First-principles data

According to DD-PBE0, the O-site Cl dopant in low-density a-InGaZnO4 (4.75 g/cc) (O site originally coordinated by three Zn at 1.95, 2.00 and 2.05 Å and one In at 2.06 Å) (remark: a learned potential made the glass; not checked against measurements; one site in one model; includes a lasting rearrangement of the glass) has a Fermi level, counted upwards from the conduction band minimum, at which the ion takes two electrons and parts into a neutral O vacancy and a distant ion (charge +1) of -0.42 eV.